sapphire (Al$_{2}$O$_{3}$), Ca-Zn pair (Ca$_{Al}$–Zn$_{Al}$), charge -1, spin 1/2, about C1 symmetry, nucleus: O with 3 Al at 1.85 to 1.97 Å, with the most spin by HSE06 hybrid DFT -> ¹⁷O HFC principal value A$_{ii}$ (lowest in magnitude) 15.7 MHz, ¹⁷O HFC principal value A$_{ii}$ (second largest in magnitude) 16.0 MHz, ¹⁷O principal hyperfine coupling constant (largest in magnitude) -227 MHz, core-polarization contribution to the ¹⁷O isotropic hyperfine coupling constant 68.1 MHz